Calculated properties

LDA predicts that the (010) face of Ta3CN2 in Amm2 (18.5 Å thick) (remark: doubtful: it includes the strain energy of another functional's geometry) has a specific surface energy of 3.68 J/m².
PBE gives the (100) face of TiNbO4 in Cmmm (13.2 Å thick) (remark: doubtful: it includes the strain energy of another functional's geometry) a specific surface energy of 0.48 J/m².
r2SCAN0+D4 predicts that BiSb3STe2Se3 in Cm has a calculated band-gap energy of 1.22 eV.
r2SCAN predicts that the neutral Rb self-interstitial (Rb_{i}) in Rb2Cs2Cl3Br in Pmm2 (biaxially strained by +0.8% in the (100) plane (tetragonal {110}), cell of 32 atoms, relative to the elemental phases) (remark: doubtful: it includes the strain energy of another functional's geometry) has a ΔEf of 2.58 eV.